With DFT (r2SCAN), we obtain for RbUO3Cl (space group P21/m) a directionally averaged lattice thermal conductivity κ_l at 300 K for a monoisotopic composition (Peierls–Boltzmann equation, r2SCAN) of 1.05 W/m·K and a four-phonon scattering fraction for heat-carrying modes at 300 K from the Boltzmann transport equation with r2SCAN of 22 %. With DFT (r2SCAN), we obtain for LaLuO3 (space group Pnma, orthorhombic) a directionally averaged lattice thermal conductivity κ_l at 300 K for a monoisotopic composition (Peierls–Boltzmann equation, r2SCAN) of 2.82 W/m·K and a four-phonon scattering fraction for heat-carrying modes at 300 K from the Boltzmann transport equation with r2SCAN of 18 %. With DFT (r2SCAN), we obtain for CeInNSe2 (space group P4/nmm, tetragonal) a directionally averaged lattice thermal conductivity κ_l at 300 K for a monoisotopic composition (Peierls–Boltzmann equation, r2SCAN) of 2.23 W/m·K and a four-phonon scattering fraction for heat-carrying modes at 300 K from the Boltzmann transport equation with r2SCAN of 15 %. With DFT (r2SCAN), we obtain for Ca3Co(CN)3 (space group P63/m) (temperature: 300) a directionally averaged lattice thermal conductivity κ_l at 300 K for a monoisotopic composition (Peierls–Boltzmann equation, r2SCAN) of 2.08 W/m·K, a wave-like tunneling fraction of the lattice thermal conductivity at 300 K from the Boltzmann transport equation with r2SCAN of 19 % and a four-phonon scattering fraction for heat-carrying modes at 300 K from the Boltzmann transport equation with r2SCAN of 27 %.